## reaction Mo((CH3)3CN)2Cl2* → Mo((CH3)3CN)2Cl* + Cl* on Mo(110) precovered with 2.3 (CH3)3CN per nm², 1.75 nm² cell
rev-vdW-DF2 results
remark: this method missed its lab check on clean surfaces' barriers; the saddle has no imaginary mode on a rigid slab; the clean surface's value is doubtful
ΔETS relative to the clean surface (gas-phase reference for both): 2.15 eV

## Q³ α-cristobalite SiO2(101) surface (4.9 SiOH nm⁻²), band of the Si-O stretch of OH bonded to Si (mixed with the bend of OH bonded to Si; motion of the slab's own bonds; 5 modes per cell) at the reacting site before the step O-H* + Si(nPr)Cl3 → O-SiCl3* + C3H8, 1.6 nm² cell
r2SCAN+rVV10 results
remark: not checked against measurements
infrared band strength per cell for out-of-plane polarisation: 370 km/mol